Calculated properties

- a-Si0.94B0.06O1.97: r2SCAN+rVV10 (remark: a learned potential made the glass) density 2.211 g/cm³, Young's modulus 64.1 GPa, mean coordination of the cations 3.94, mean bond length 1.609 Å, formation energy -2.94 eV/atom
- amorphous W0.74Cu0.26 alloy: r2SCAN (remark: a learned potential made the glass) density 16.65 g/cm³, mean coordination 12.5, mean bond length 2.791 Å, formation energy 0.451 eV/atom
- a-Ge0.43Te0.38Si0.19: r2SCAN with HSE06's shift (remark: a learned potential made the glass) refractive index at 1550 nm 4.254
- a-Bi0.25Hf0.06Zr0.05Te0.64O1.88: r2SCAN with HSE06's shift (remark: a learned potential made the glass) computed Tauc gap 3.63 eV, refractive index at 633 nm 2.177